formula	symmetry	case	theory	remark	result
diamond cubic Si	Fd-3m	C on Si's site next to Sb on Si's site, charge 0, spin 1/2, about C3v symmetry, nucleus: Si with 3 Si at 2.34 Å and 1 Sb at 2.57 Å, 4.32 Å from the atom with the most spin, mean of 3 alike	HSE	the isotropic part lacks core polarization	²⁹Si principal hyperfine coupling constant (smallest in magnitude) -5.57 MHz; middle principal silicon-29 HFC value by magnitude -6.31 MHz; largest-magnitude principal component of A(²⁹Si) -17.4 MHz
the gas-phase dissociative electron attachment e⁻ + NiHBr → NiBr + H⁻	-	-	PBE0-D3(BJ)//ωB97X-D3(BJ)	not checked against measurements	0 K thermochemical threshold energy 1.73 eV
gaseous Si(CH2SiMe3)Cl3	-	name: trichloro(trimethylsilylmethyl)silane	ωB97X-D3(BJ)	-	centre-to-ligand Si–C distance 1.825 Å; centre-to-ligand Si–Cl distance 2.039 Å; smallest C-Si-Cl angle (at the central atom) 111 degrees; largest C-Si-Cl angle (at the central atom) 112 degrees; smallest Cl-Si-Cl angle (at the central atom) 107 degrees; largest Cl-Si-Cl angle (at the central atom) 108 degrees
dissociative electron attachment to gas-phase SeH(SiH3) producing SeH⁻ and SiH3	-	-	r²SCAN-D4//ωB97X-D3(BJ)	not checked against measurements	0 K thermochemical threshold energy 0.99 eV